The (110) surface plane of Zn2RuHf3 [No. 123] (4.6 Å thick layer) was studied in GGA-PBEsol, where its work function equals 4.19 eV.
The (111) surface plane of Ga2Sc6N [No. 225] (5.0 Å thick layer) was studied in HSE (remark: doubtful: it includes the strain energy of another functional's geometry), where its surface energy equals 1.34 J/m².
A neutral Al vacancy (V_Al) (next to 1 N) in Al3Ga4N3P4 [No. 8] (cell size N_atoms = 42) was studied in GGA-PBEsol (remark: doubtful), where its net spin moment of the cell equals 0.297 μB and its largest spin moment on one atom equals 0.034 μB.
TaV3Mn2Os2 [I4mm] was studied in MS-PBEl (remark: doubtful: it includes the strain energy of another functional's geometry), where its formation energy equals -0.30 eV per atom.
A substitutional Zn impurity at the Ni site (Zn_Ni) in hexagonal Ni3N (1/18 substitution) was studied in LDA (remark: doubtful: it includes the strain energy of another functional's geometry), where its substitution energy equals 0.37 eV.
Within GGA-PBEsol, a neutral Ru-on-Al antisite (Ru_Al) in Al4NiPt2Ru [No. 139] (32 atoms per supercell, pure elements as reference) is found to have a formation energy of 2.29 eV.
Nb5AsTe2 [No. 8] (near configuration) was studied in HSE, where its density of states within about 0.4 eV of the Fermi level equals 0.549 states/eV per atom.
Within HSE, Nb substituting for Ta (6-fold site) in Zr2Ta4C5Si [Pm] (1 in 8) is found to have a substitution energy of 0.10 eV.